Calculated properties

| compound | system | method | remark | result |
|---|---|---|---|---|
| Mo_S + V_S (same atomic plane) in a free-standing 2H-MoS2 ML | - | r2SCAN+rVV10 + SOC | such values missed their lab check | trap level Et − Ev (+/0) 0.29 eV; trap depth Ec − Et (+/0) 1.44 eV; (+1/0) charge transition level relative to the vacuum level -5.83 eV; trap level Et − Ev (0/-) 1.38 eV; trap depth Ec − Et (0/-) 0.35 eV; (0/-1) charge transition level relative to the vacuum level -4.74 eV |
| hydroxylated bixbyite In2O3(111) slab with 3.4 OH_br per nm² plus 4.5 adsorbed HCl per nm² | 1.78 nm² supercell | r2SCAN+rVV10 | a rebuilt layer, which a real surface needn't reach | vacuum potential energy step change from the unmodified surface, relative to the deep-slab potential 2.13 eV |
| bare (111)-oriented rhodium surface | O atom (bonded to O, and to 2 Rh of the surface) of intact adsorbed O2, surface coverage 1.01 nm⁻² | r2SCAN+rVV10 | - | O-O bond distance 1.41 Å; distance from adsorbate O to the bonded surface Rh atom 2.08 Å; vertical position with respect to the top non-H surface atom prior to adsorption 1.6 Å |
| amorphous indium gallium zinc oxide (In:Ga:Zn = 3:1:2 in atomic ratio) with interstitial hydrogen | total charge +1, hydroxyl O with neighbours Zn (2.08 Å) and In (2.16 Å), 1.97 Å between H and the next O | DFT-r2SCAN | a learned potential made the glass; this method's wavenumbers just missed their lab check | ω(O-H), harmonic stretch 3501 cm-1; O–H bond length 0.976 Å; QTAIM charge of H 0.57 e |